DFT results

r2SCAN+rVV10 run on amorphous TiSi2O6 network, one CO2 molecule, at one cell's bottleneck, in a ring of 7 Si and 7 O atoms, centred 1.74 Å from the nearest atom of the undisturbed glass, closest contact C to O 2.56 Å (remark: a learned potential made the glass; for the intact gas, which may also react with the glass) finished: diffusion jump length λ = 4.2 Å, maximum net host-atom displacement Δr_max for the jump = 1.0 Å, migration energy E_m for that individual jump from its shallower side, computed with coarser settings = 0.31 eV, single-hop migration barrier from the deeper site (coarser settings) = 1.27 eV
r2SCAN+rVV10 run on amorphous Sc2O3 network, one N2 molecule, at one cell's bottleneck, in a ring of 4 Sc and 4 O atoms, centred 0.56 Å from the nearest atom of the undisturbed glass, closest contact N to Sc 2.19 Å (remark: a learned potential made the glass; bonds of the glass change; for the intact gas, which may also react with the glass; a lower path may be missing) finished: diffusion jump length λ = 2.5 Å, maximum net host-atom displacement Δr_max for the jump = 1.2 Å, migration energy E_m for that individual jump from its shallower side, computed with coarser settings = 0.23 eV, single-hop migration barrier from the deeper site (coarser settings) = 0.82 eV
r2SCAN+rVV10 run on amorphous LaAlO3 network, one H2 molecule, at one cell's bottleneck, in a ring of 2 Al, 2 La and 4 O atoms, centred 1.13 Å from the nearest atom of the undisturbed glass, closest contact H to O 1.87 Å (remark: a learned potential made the glass; bonds of the glass change; for the intact gas, which may also react with the glass) finished: diffusion jump length λ = 4.5 Å, maximum net host-atom displacement Δr_max for the jump = 0.3 Å, migration energy E_m for that individual jump from its shallower side, computed with coarser settings = 0.59 eV, single-hop migration barrier from the deeper site (coarser settings) = 1.21 eV
r2SCAN+rVV10 run on amorphous MgAl2O4 network, one Ne atom, at one cell's bottleneck, in a ring of 2 Al, 2 Mg and 4 O atoms, centred 1.86 Å from the nearest atom of the undisturbed glass, closest contact Ne to Al 2.13 Å (remark: a learned potential made the glass) finished: diffusion jump length λ = 3.9 Å, maximum net host-atom displacement Δr_max for the jump = 0.2 Å, migration energy E_m for that individual jump from its shallower side, computed with coarser settings = 0.86 eV, single-hop migration barrier from the deeper site (coarser settings) = 2.25 eV